{"compound": "Al2 Ge4 Sr3", "space_group": "C2/m, monoclinic", "system": "Tl-on-Al substitution (Tl_Al), 1 of 6 replaced", "method": "optB88-vdW", "remark": "doubtful: it includes the strain energy of another functional's geometry", "substitution energy [eV]": 1.07}
{"compound": "La438", "space_group": "Fmmm, orthorhombic", "system": "Cl-on-O substitution (Cl_O) (site 1 of 3), 1 of 16 replaced", "method": "hybrid DFT (HSE06)", "remark": "doubtful: it includes the strain energy of another functional's geometry", "substitution energy [eV]": -0.76}
{"compound": "monoclinic scandium oxide", "system": "vanadium-on-Sc substitution (site 3 of 3), 1 of 12 replaced", "method": "vdW-DF-cx", "remark": "doubtful: it includes the strain energy of another functional's geometry", "substitution energy [eV]": 3.64}
{"compound": "orthorhombic copper germanium selenide", "system": "Ru-on-Cu substitution (Ru_Cu), 1 of 10 replaced", "method": "DFT (r2SCAN)", "substitution energy [eV]": 1.75}
{"compound": "V3Co", "space_group": "Pm-3n", "system": "Mn substituting for V, 1 in 24", "method": "DFT (r2SCAN)", "remark": "doubtful", "substitution energy [eV]": 0.27}
{"compound": "Heusler FeCo2Ge", "space_group": "Fm-3m", "system": "Al substituting for Fe, 1 in 8", "method": "SevenNet-0 (machine-learned potential)", "substitution energy [eV]": -0.75}
{"compound": "NiAs-type titanium monoselenide", "system": "Ca-on-Ti substitution (Ca_Ti), 1 of 18 replaced", "method": "MACE-MPA-0 (machine-learned potential)", "substitution energy [eV]": -0.38}
{"compound": "Al1 As1 In1 Sb1", "space_group": "P3m1, trigonal", "system": "Sn-on-In substitution (Sn_In) (next to 1 As and 3 Sb), 1 of 8 replaced", "method": "DFT-PBEsol", "remark": "doubtful", "substitution energy [eV]": 0.58}